DFT-r2SCAN run on Mg3Rh2Al(1 1 1) (Fd-3m) finished: surface energy = 1.21 J/m2
DFT-r2SCAN run on Sr2Fe2Ge2N (C2/m) finished: largest atomic moment = 2.49 μB, magnetisation = 0.00 T, size of the spin polarisation at Fermi level = 0.00 %, lead of parallel spins over the best other order = -313 meV per magnetic atom
r2SCAN+rVV10 run on NaLiBi (Pmmn), (101) surface finished: surface energy = 0.43 J/m2
the study of adsorption in HSE06 (starting from r2SCAN's structures) run on Ni3B (trinickel boride) (Pnma), (0 1 1) facet finished: adsorption energy of H by HSE06 = -0.76 eV, adsorption energy of S by HSE06 = -1.71 eV, adsorption energy of H less that of S by HSE06 = 0.96 eV
an optimally tuned hybrid with spin-orbit coupling run on InGeSe3 (P-31m) finished: theoretical band gap = 1.32 eV
DFT-r2SCAN run on Ag16Zn8MoSi7O32 (P1) finished: density = 5.95 g/cm³, energy above competing phases = 64 meV/atom, cohesive energy = 4.46 eV/atom, states at Fermi level = 0.09 per eV per atom
r2SCAN+U run on MnRh2O4(3 1 1) (Fd-3m) finished: surface energy = 1.73 J/m2
r2SCAN+rVV10 run on La3GaBr3 (Pm-3m) finished: density = 5.29 g/cm³, energy above competing phases = -36 meV/atom, cohesive energy = 4.49 eV/atom, states at Fermi level = 0.23 per eV per atom
the study of adsorption in HSE06+D4 (starting from r2SCAN's structures) run on wurtzite ZnTe (P63mc), (11-20) surface finished: adsorption energy of CO by HSE06+D4 = -0.33 eV
DFT-r2SCAN run on La2Ni2Au (Cmmm) finished: volume = 21.4 Å³/atom
DFT-r2SCAN run on Dy3SiS2(1 0 3) (Immm) finished: adsorption energy of whole NH3 in r2SCAN = -0.96 eV
r2SCAN+U+rVV10 run on CuCdF4 (I4/mcm) finished: shear modulus = 37 GPa, Young's modulus = 100 GPa
DFT-r2SCAN run on Hf3SnN (Cmcm), (010) surface finished: surface energy = 1.66 J/m2
r2SCAN+rVV10 run on Ag2SnTe3 (Cc) finished: shear modulus = 12 GPa, Young's modulus = 33 GPa
DFT-r2SCAN run on Y2Si2O7 (yttrium disilicate) (P2_1/m) finished: bulk modulus = 116 GPa; vs experimental value: Y2Si2O7 (γ, P21/c): bulk modulus = 112 GPa (ceramic)
r2SCAN+U+rVV10 run on MgAu2O4 (I4_1/amd) finished: energy of formation = -0.95 eV/atom
DFT-r2SCAN run on InSiS3 (P-31m) finished: electronic permittivity by r2SCAN = 6.25
r2SCAN+rVV10 run on LaIn15Sb16 (Cm), (001) surface finished: surface energy = 0.47 J/m2
r2SCAN+rVV10 run on La3SnSi (Cmmm) finished: elongation of the equilibrium shape = 1.01, flatness of the equilibrium shape = 1.029, share of the equilibrium shape on its main form of face = 25 %, mean surface energy of the equilibrium shape = 1.05 J/m², formation energy of a 5 nm particle = -0.516 eV per atom, sphericity of the equilibrium shape = 0.96
vdW-DF3-opt2 run on Th2C (R-3m) finished: density = 10.97 g/cm³, energy above competing phases = 36 meV/atom, states at Fermi level = 1.21 per eV per atom
DFT-r2SCAN run on Fe5Ga2Si (P4/mmm) finished: largest atomic moment = 2.84 μB, magnetisation = 1.40 T, size of the spin polarisation at Fermi level = 49 %, lead of parallel spins over the best other order = 9 meV per magnetic atom
RPBE run on Fe6Ga2B(10-10) (P-62m) finished: adsorption energy of O by RPBE = -0.51 eV, adsorption energy of C by RPBE = 2.07 eV, adsorption energy of C less that of O by RPBE = 2.58 eV
DFT-r2SCAN run on La6TeO12 (R-3) finished: density = 6.23 g/cm³, energy above competing phases = -34 meV/atom, cohesive energy = 6.43 eV/atom
r2SCAN+rVV10 run on TmAgTe2 (P3m1) finished: shear modulus = 13 GPa, Young's modulus = 36 GPa